DFT results

r2SCAN meta-GGA gives SrPd2GeP (space group I4mm, no. 107) a density of states within about 0.2 eV of the Fermi level of 0.417 states/eV per atom.

GGA-PBEsol gives NbNiGe (space group P-62m, no. 189) a lowest optical phonon at the zone centre (negative if imaginary) of 115.6 cm⁻¹.

r2SCAN meta-GGA gives Li2ZnBr2Cl2 (space group Cmm2, no. 35) a mean distance from Cl to its 3 nearest neighbours of 2.343 Å.

GGA-PBEsol predicts that NaAcPH (space group P4/nmm, no. 129) has a mean electron effective mass of 0.34 m_e.

r2SCAN+D3(BJ)-ATM gives Li2InAlSe2S2 (space group C2, no. 5) a formation energy of -1.25 eV/atom.

r2SCAN meta-GGA gives Si3CSn2 (space group Imm2, no. 44) (biaxial ε∥ = +1.5%, (100) plane) (remark: without LO-TO splitting) a highest zone-center phonon frequency of 508 cm-1.

MACE-MPA-0+D3(BJ) (machine-learned potential) predicts that Bi3SbO2S4 (space group Cm) has a volume of 22.0 Å³/atom.

r2SCAN meta-GGA predicts that Nb2C (space group P-3m1, no. 164) (biaxial ε∥ = +0.8%, (10-10) plane) has a lowest optical phonon at the zone centre (negative if imaginary) of 150.8 cm⁻¹.

GGA-PBEsol predicts that CdZr2Au3 (space group P4/mmm, no. 123) has a computed band gap of 0.00 eV.

PET-OMAD-S (machine-learned potential) gives Mg2SnSiO6 (space group C2/m, no. 12) a volume of 9.5 Å³/atom.

GGA-PBEsol predicts that Li4BaSb2 (space group R-3m, no. 166) (remark: without LO-TO splitting) has a highest zone-center phonon frequency of 374 cm-1.

MACE-MPA-0 (machine-learned potential) predicts that MgHg3Te4 (space group P-43m, no. 215) has a highest zone-centre vibration of the computed cell of 213.7 cm⁻¹.